Calculated properties

We ran TASK on interstitial H near the interface of amorphous Al2O3 on ZnO(11-20) (depth of 2.7 Å in amorphous Al2O3 from interface 1, 1 O neighbor(s) in charge state +1, 2 Al neighbor(s) in charge state -1) (remark: one site in one model; a metastable level in HSE06; not converged with the cell's size; the same calculation in HSE06 missed its lab check) and found that its 0/-1 CTL relative to the ZnO VBM is 0.27 eV. When polar orthorhombic (Pca21) HfO2 with Si on 6.25% of the cation sites and Sn on 6.25% of the cation sites (stress-free, one quasi-random Hf28Si2Sn2O64 cell, single domain, axis 1 the long one and 3 along the polarization as counted from fluorite) is calculated with r2SCAN+rVV10 (remark: not checked against measurements; the polar phase is strongly distorted), the elastic stiffness coefficient c44 (Voigt notation) is 80 GPa, the elastic stiffness coefficient c55 (Voigt notation) is 26 GPa and the elastic stiffness coefficient c66 (Voigt notation) is 84 GPa. We ran transition-state theory on rev-vdW-DF2//r2SCAN+rVV10 on the reaction In-O-H* + ZnEt2 → In-O-ZnEt* + C2H6 (next cycle's ligand exchange; following O-H* + InMe3 → O-InMe2* + CH4 and then O-InMe2* + H2O → O-InMe(OH)* + CH4 and then O-InMe(OH)* + H2O → O-In(OH)2* + CH4; the grafted In is bonded to one O and one OH of the surface) on α-cristobalite SiO2(101) surface with 4.9 single silanol groups/nm² (simulation cell of area 1.63 nm²) (remark: r2SCAN+rVV10 missed its lab check on barriers; the starting surface has a lower form) and found that its log10 of the rate constant (s⁻¹) for reaction from the adsorbed state at 300 °C is 6.7 and its log10 of the rate constant (s⁻¹) for reaction from the adsorbed state at 400 °C is 7.4. When B adatom layer on the (100) face of iridium (A = 1.19 nm²) is calculated with RPBE//rev-vdW-DF2 (remark: lies above a mixture of thinner and denser layers in rev-vdW-DF2), the adsorbate formation energy averaged over the layer, 10.1 nm⁻², with chemical potentials set by BH3(g) and H2(g) is -1.70 eV. We ran detailed balance with unit sticking on optB88-vdW//rev-vdW-DF2 on Ru(dmpd)2 adsorbed on Ru(0001) (dmpd: 2,4-dimethylpentadienyl) (remark: the same calculation in rev-vdW-DF2 missed its lab check on binding energies) and found that its log10 of the desorption rate constant in s⁻¹ at 200 °C is 1.8, its log10 of the desorption rate constant in s⁻¹ at 300 °C is 4.5 and its log10 of the desorption rate constant in s⁻¹ at 400 °C is 6.4. We ran LAK on r2SCAN geometries on an O atom (bonded to 2 In and 2 Ga; 3.22 Å from the defect) at an O vacancy (charge +2; the missing O was bonded to 1 In and 2 Ga; nearest metals Ga at 1.9 Å, Ga at 2.1 Å, In at 2.1 Å, In at 3.3 Å and Ga at 3.5 Å) in amorphous In-Ga-Zn oxide (In:Ga:Zn = 3:2:1) (remark: such values missed their lab check; a learned potential made the glass; includes a lasting rearrangement of the glass) and found that its ¹⁷O NMR quadrupolar coupling parameter C_Q is 2.79 MHz. We ran LAK on r2SCAN geometries on an O atom (bonded to 1 In and 1 Ga; to 1 In and 2 Ga without the defect; 3.61 Å from the defect) at an O vacancy (charge +2; the missing O was bonded to 1 In and 2 Ga; nearest metals Ga at 2.1 Å, Ga at 2.2 Å, In at 2.9 Å, In at 3.3 Å and Ga at 3.4 Å) in amorphous In-Ga oxide (In:Ga = 1:2) (remark: such values missed their lab check; a learned potential made the glass) and found that its ¹⁷O NMR quadrupolar coupling parameter C_Q is 4.64 MHz. When a C atom (bonded to 3 H and C; one of 2 alike) of intact adsorbed iPrOH on F-covered anatase TiO2(101) surface with 5.2 nm⁻² terminal and 5.2 nm⁻² bridging F (adsorbed at an areal density of 0.86/nm²) is calculated with r2SCAN+rVV10, the internuclear distance of the carbon-hydrogen bond is 1.09 Å, the C-C bond distance is 1.51 Å and the vertical offset Δz from the highest non-H atom of the pre-adsorption surface is 2.0 Å. We ran HSE06 hybrid DFT on a N dopant on an O site neighboring a N dopant on an O site in cubic Y2O3 (space group Ia-3) (charge -1, spin 1/2, about C2 symmetry, nucleus: Y with 2 N at 2.25 to 2.26 Å and 4 O at 2.30 to 2.35 Å, 2.25 Å from the atom with the most spin) (remark: this charge is never the stable one) and found that its net unpaired spin inside the atomic Voronoi polyhedron is -0.022 electrons, its s-orbital spin population in the atom's PAW sphere is -0.003 electrons, its integrated p spin density inside the atomic PAW sphere is -0.006 electrons, its atomic d spin population ρ_d (PAW sphere) is -0.020 electrons and its f-orbital spin population in the atom's PAW sphere is 0.005 electrons. When a Hf dopant on a Si site neighboring a Si-on-N antisite in β-Si3N4 (space group P63/m) (charge 0, spin 1/2, on the N site with 3 Si at a mean 1.74 Å, about C1 symmetry, nucleus: N with 3 Si at 1.71 to 1.72 Å, 3.87 Å from the atom with the most spin) is calculated with DD-PBE0 on HSE06 geometries, the a_iso(¹⁴N) is 12.8 MHz, the ¹⁴N anisotropic hyperfine constant b (A∥ = a + 2b) is 1.22 MHz, the e²Qq/h (¹⁴N) is -2.17 MHz and the net unpaired spin inside the atomic Voronoi polyhedron is 0.025 electrons. When the removal of one surface atom as ZrO(g) on O-covered ZrN(100) at a coverage of 1.2 O atoms/nm², starting from the clean surface (cell area 0.84 nm²) is calculated with rev-vdW-DF2//r2SCAN+rVV10 (remark: not checked against measurements; a rebuilt layer, which a real surface needn't reach; an upper bound), the energy required for removal at the least strongly held site found, any ligands being taken from the surface is 7.28 eV. We ran RPBE on an Au-vacancy complex in fcc Ni (in the lowest-lying minimum on its diffusion path) (remark: this method missed its lab check) and found that its lowest principal elastic dipole moment (positive sign: defect expands the lattice) is 2.1 eV, its middle principal value of the elastic dipole tensor P_ij (positive = expands the crystal) is 4.7 eV and its elastic dipole tensor, max. principal value (> 0 for expansion) is 5.2 eV. When Mo in an interstitial position in zircon-type ZrSiO4 is calculated with r2SCAN with HSE06 band edges (remark: a lower state may be missing; less sure for a partly filled d or f shell; an unsure finite-size correction; the host's gap may be too narrow), the (+6/+5) defect level above the top of the valence band is 0.73 eV, the (+6/+5) defect level below the bottom of the conduction band is 5.72 eV, the (+5/+3) defect level above the top of the valence band is 2.08 eV, the (+5/+3) defect level below the bottom of the conduction band is 4.37 eV, the (+3/+2) defect level above the top of the valence band is 2.87 eV and the (+3/+2) defect level below the bottom of the conduction band is 3.58 eV. We ran PBEsol on r2SCAN geometries on In diffusion via vacancies in HfC (space group Fm-3m) (substituting for Hf, as a complex with a vacant Hf site) (remark: the same calculation in r2SCAN missed its lab check; a lower resting form isn't counted; a lower path may be missing) and found that its activation energy for diffusion with a frozen-in vacancy concentration is 3.02 eV. When a Mg-vacancy complex in Ag (space group Fm-3m) (in the lowest-lying minimum on its diffusion path) is calculated with RPBE (remark: the same calculation in PBEsol missed its lab check), the lowest principal elastic dipole moment (positive sign: defect expands the lattice) is -2.3 eV, the middle principal value of the elastic dipole tensor P_ij (positive = expands the crystal) is -2.1 eV and the elastic dipole tensor, max. principal value (> 0 for expansion) is -2.1 eV. We ran r2SCAN molecular dynamics on the recoil ejection of Ti from the surface of TiN(100) with each replaced N exchanged for 3 F, 1.4 per nm², starting from the bare surface (Ti launched straight out along the surface normal, E_recoil = 9.235 eV, 4×Ti-N + 1×Ti-F bonds, 2.04 Å under the highest atom, A = 0.71 nm², T = 0 K, one run) and found that its spin moment inside the atomic spheres of the titanium at 87.82 fs is 2.36 μ_B, its spin moment inside the atomic spheres of the titanium at 107.47 fs is 2.37 μ_B, its spin moment inside the atomic spheres of the titanium at 132.73 fs is 2.44 μ_B and its spin moment inside the atomic spheres of the titanium at 160.8 fs is 2.45 μ_B. When Ti on Al's site next to Zr on Al's site in wurtzite AlN (space group P63mc) (charge +1, spin 1/2, about Cs symmetry, nucleus: Al with 4 N at 1.86 to 1.90 Å, 3.23 Å from the atom with the most spin, mean of 2 alike) is calculated with PBEsol on HSE06 geometries, the quadrupole coupling constant C_Q(²⁷Al) is -3.12 MHz and the net unpaired spin inside the atomic Voronoi polyhedron is 0.007 electrons. We ran r2SCAN meta-GGA on an In atom (with a share of the trapped electrons; neighbours O at 2.13, 2.14, 2.14, 2.19 and 2.38 Å; nearest metal Zn at 2.88 Å; 2.39 Å from the defect) at an O vacancy holding one H (charge -1; as H on metal; the missing O was bonded to 2 In, 1 Ga and 1 Zn; nearest metals In at 1.7 Å, Ga at 2.0 Å, In at 2.4 Å, Zn at 2.7 Å and Zn at 3.4 Å) in amorphous InGaZnO4 of low density (4.75 g/cm³) (remark: such values missed their lab check, which had only other elements; a learned potential made the glass; it may ionize in a larger cell; metals trap two of the electrons, and in HSE06 such forms are almost never as stable as charge +1) and found that its C_Q(¹¹⁵In) is 171 MHz and its electric-field-gradient (EFG) asymmetry η is 0.07. We ran r2SCAN-D4//rev-vdW-DF2 on solid Sn3(Me)6S3 (molecular crystal, space group P21/c, Z = 8 in the primitive cell) (remark: the same calculation in rev-vdW-DF2 missed its lab check on differences between like compounds; melting and decomposition are ignored; this method overstates metal-organics' vapor pressures, on average over tenfold) and found that its log10 vapour pressure (Pa) at 25 °C is -0.9, its log10 vapour pressure (Pa) at 75 °C is 1.7, its log10 vapour pressure (Pa) at 125 °C is 3.6, its log10 vapour pressure (Pa) at 175 °C is 5.0 and its sublimation temperature T_sub at a vapour pressure of 1 mmHg is 359 K. We ran LAK on r2SCAN geometries on a Zn atom (bonded to 5 O; to 4 O without the defect; 3.94 Å from the defect) at an O vacancy (charge +2; the missing O was bonded to 2 Ga and 2 Zn; nearest metals Zn at 2.1 Å, Ga at 2.5 Å, Ga at 2.6 Å, Ga at 2.6 Å and Zn at 2.7 Å) in amorphous Ga-Zn oxide (Ga:Zn = 1:2) (remark: such values missed their lab check; a learned potential made the glass) and found that its ⁶⁷Zn quadrupole coupling constant (C_Q) is 27.2 MHz. When an Y dopant on a Hf site neighboring Li in an interstitial position in monoclinic HfO2 (space group P21/c) (charge +1, spin 1/2, about C1 symmetry, nucleus: O with 3 Hf at 2.03 to 2.18 Å, 2.75 Å from the atom with the most spin) is calculated with HSE06 hybrid DFT (remark: a lower, rearranged state exists; the sign means little, as η is near 1), the nuclear quadrupole coupling constant of ¹⁷O is -1.48 MHz and the EFG asymmetry (V_xx − V_yy)/V_zz is 0.97. We ran rev-vdW-DF2 on Mo(N(CH3)2)4* dissociation to Mo(CH3NCH2)(N(CH3)2)3* + H* on the Mo(321) slab with a pre-existing Si adlayer of 5.4 atoms per nm² (A = 1.67 nm²) (remark: this method missed its lab check on clean surfaces' barriers; the clean surface was searched harder than the layer; it binds differently on the clean surface) and found that its difference in gas-referenced transition-state energy between the covered and clean surfaces (covered − clean) is 3.15 eV. We ran PBEsol ΔSCF on r2SCAN+rVV10 geometries on a surface O atom (bonded to H and Ta, and to Ta of the adsorbate; level with the adsorbate-free surface's top heavy atom) beside the adsorbed product of the step O-H* + O-Ta(NMe2)4* → (O)2Ta(NMe2)3* + HNMe2 (earlier: Ta(NMe2)5 binds at O-H and loses NMe2 as HNMe2) on am-Ta2O5 with a surface OH concentration of 4.7 per nm² (adsorbed at an areal density of 0.79/nm²) (remark: its lab check passed, but had no case like this; one small patch, and a learned potential made the glass; the surface is metastable, as it has a lower form; the product may have lower forms) and found that its O 1s core ionization energy (relative to the vacuum level of the surface with no adsorbate, calibrated using one experimental peak) is 537.02 eV and its O 1s CLS relative to the substrate component is 1.68 eV. When the aqueous oxidation of the Ge-Ge bond of Ge(OH)2-Ge on an edge of a ten-atom cage cut from germanium and capped with H, as on a (100) face (a cluster model of germanium) by peracetic acid (3 extra explicit H2O, [etchant] = 1 M, multistep oxidation pathway) is calculated with ωB97M-V/C-PCM//B3LYP-D4 (remark: this method missed its lab check; the change with temperature is unreliable; B3LYP-D4 and ωB97M-V disagree, so the saddle may be misplaced; probably too high, as this functional overestimates saddles with a long O-O bond; ωB97M-V's barriers for Ge and SiGe are far above those from measured etch rates), the base-10 logarithm of the per-bond Eyring rate in s⁻¹ at 80 °C and an etchant concentration of 1 mol L⁻¹ is -5.7. We ran rev-vdW-DF2 on a single Fe adatom on bare TiC(100) (remark: the same calculation in r2SCAN+rVV10 missed its lab check on metal adatoms) and found that its energy of adsorption from the free atom (negative for stable adsorption) is -3.310 eV. We ran rev-vdW-DF2//r2SCAN+rVV10 on SiMe3(NMe2) adsorbed on GaN(0001), with H on three in four of the top Ga atoms (associative (non-dissociative) adsorption at 0.95 nm⁻²) (remark: not checked against measurements; the slab has an unscreened polarization field) and found that its E_ad (negative values indicate attraction to the surface) is -0.88 eV. We ran TASK on a vacancy on the Si site near the Al2O3-on-4H-SiC(0001) interface (4H-SiC(0001) Si face against Al2O3, interface 1, 5.9 Å into the 4H-SiC, 4 C nearest neighbours) (remark: one site in one model; the same calculation in HSE06 missed its lab check) and found that its disproportionation energy U_eff for 2 D^q → D^(q+1) + D^(q−1), q = -2 is 0.34 eV and its disproportionation energy U_eff for 2 D^q → D^(q+1) + D^(q−1), q = -3 is 0.51 eV. When a Ca dopant on a Zr site neighboring a Cl dopant on an O site in monoclinic ZrO2 (lowest-energy configuration for each charge state) is calculated with DD-r2SCAN (remark: not checked against measurements), the (−1/−2) defect level above the top of the valence band is 5.54 eV, the pressure dependence of the (-1/-2) level above E_V, d(E_T − E_V)/dP is 25 meV/GPa and the pressure coefficient of the energy separation from the (-1/-2) level up to the CBM is -23 meV/GPa. We ran LAK on r2SCAN geometries on a Ga atom (bonded to 4 O; 3.96 Å from the defect) at interstitial H (charge -1; as H on metal; nearest metals Ga at 1.7 Å, Zn at 1.7 Å, Ga at 3.0 Å, Ga at 3.1 Å and Ga at 3.2 Å) in amorphous Ga-Zn oxide (Ga:Zn = 5:1) (remark: such values missed their lab check; a learned potential made the glass; usually not the lowest form at this charge; includes a lasting rearrangement of the glass) and found that its gallium-71 quadrupolar coupling C_Q is 15.5 MHz. We ran ωB97M-V/C-PCM//B3LYP-D4 on Y-O bond scission in Y(OH)2(H2O)-OSi(OH)3 (Y silicate cluster model) by H2O2 in water without O-O bond cleavage (3 additional explicit waters, etchant concentration 1 mol/L, via initial coordination of the entering group to the metal) (remark: this method missed its lab check; the metal has fewer neighbors than in many solids, so may react far more easily than its film; the metal may hold too few waters; ωB97M-V's barriers on metals are below measured ones; forms with a further bridge, which can be much lower, were left out) and found that its activation free energy at 25 °C (largest rise from the reactants or any earlier minimum) is 38.9 kJ mol⁻¹ and its base-10 logarithm of the per-bond Eyring rate in s⁻¹ at 25 °C and an etchant concentration of 1 mol L⁻¹ is 6.0. When a Ga atom (neighbours O at 1.82, 1.83, 1.83 and 1.84 Å; nearest metal Ga at 2.83 Å; 2.02 Å from the defect) at an O vacancy (charge +2; the missing O was bonded to 3 Ga; nearest metals Ga at 2.0 Å, Ga at 2.0 Å, Ga at 2.3 Å, Ga at 2.8 Å and Ga at 3.0 Å) in amorphous In-Ga oxide (In:Ga = 1:5) is calculated with LAK on r2SCAN geometries (remark: such values missed their lab check; a learned potential made the glass), the gallium-71 quadrupolar coupling C_Q is 23.6 MHz and the electric-field-gradient (EFG) asymmetry η is 0.63. When Zn on Si's site next to interstitial Cr in diamond cubic Si (space group Fd-3m) (charge +1, spin 3/2, about C3v symmetry, nucleus: Si with 4 Si at 2.34 to 2.40 Å and 1 Cr at 2.57 Å, 2.57 Å from the atom with the most spin, mean of 3 alike) is calculated with r2SCAN on HSE06 geometries (remark: may be spin-contaminated), the net unpaired spin inside the atomic Voronoi polyhedron is 0.054 electrons.